Within HSE06 + transition-state theory with r2SCAN prefactors, vacant O site in amorphous In–Ga oxide (In:Ga = 2:1) (180-atom sample no. 1) (remark: a learned potential made the glass; not checked against measurements) is found to have a log₁₀(D / cm² s⁻¹) in charge state +2 at 100 °C of -17.3, a log₁₀(D / cm² s⁻¹) in charge state +2 at 200 °C of -13.8, a log₁₀(D / cm² s⁻¹) in charge state +2 at 300 °C of -11.5 and a log₁₀(D / cm² s⁻¹) in charge state +2 at 400 °C of -9.9.
The etch step (*O)2Si(OH)2 + HF(g) → (*O)2SiF(OH) + H2O(g) (HF replacing OH, with a neighbouring group of the surface as the proton's relay) on α-quartz SiO2(0001) with 9.7 geminal silanols per nm² (1.44 nm² cell) was studied in r2SCAN+rVV10, where its ZPVE correction to the activation barrier from the adsorbed state equals -0.05 eV, its ZPVE correction to the saddle-point energy relative to isolated reactants equals 0.03 eV, its ΔZPE of adsorption before reaction equals 0.08 eV and its ZPE correction to the reaction energy (separated reactants → separated products) equals 0.00 eV.
Within rev-vdW-DF2, an interstitial H atom just below the stepped (10-15) surface of ruthenium (1.0 H atoms/nm², most stable site 2.15 to 4.3 Å deep) is found to have a maximal displacement magnitude among host atoms of 0.05 Å and a host-lattice distortion energy E_dist of 0.11 eV.
the H-loss channel forming AlHI⁻ in DEA to gaseous AlH2I was studied in B2GP-PLYP-D3(BJ)//ωB97X-D3(BJ) (remark: not checked against measurements), where its thermodynamic threshold (T = 0 K) equals 1.64 eV.